crystal	space group	functional	result
C14H16N2O6S2	P2_1/c	r2SCAN+rVV10	electron effective mass along [010] 3.9 m_0
SrCa2Te3	Immm	r2SCAN+rVV10	electron effective mass along a 0.36 m_0; effective mass of electrons along the crystallographic c axis 0.37 m_0; electron effective mass along [010] 0.37 m_0
RbCuMnS2	I-4m2	r2SCAN meta-GGA	effective mass of conduction electrons within the a–b plane 0.74 m_0; effective mass of electrons along the crystallographic c axis 1.7 m_0
C12H16B2CaO6	P-1	r2SCAN+rVV10	electron effective mass along a 0.99 m_0; electron effective mass along [010] 2.7 m_0